Calculated properties

Crystal & Case & Method & Remark & Result \\
\hline
an O vacancy near the interface of Al2O3 on As-terminated GaAs(001) & 2.2 Å into the amorphous Al2O3 from interface 1, the upper As-terminated (001) face of GaAs against Al2O3, at a site bonded to 4 Al & HISS & one site in one model; a metastable level in HSE06; includes a wider rearrangement of the stack; not converged with the cell's size; the same calculation in HSE06 missed its lab check & thermodynamic charge-state transition energy (+1/0) from the valence band top of GaAs 0.44 eV \\
an O vacancy near the interface of HfO2 on GaAs(110) & 2.0 Å into the amorphous HfO2 from interface 1, the upper (110) face of GaAs against HfO2, at a site bonded to 3 Hf & HISS & one site in one model; the glass itself may hold the carrier; the same calculation in HSE06 missed its lab check & thermodynamic charge-state transition energy (0/-2) from the valence band top of GaAs 1.41 eV \\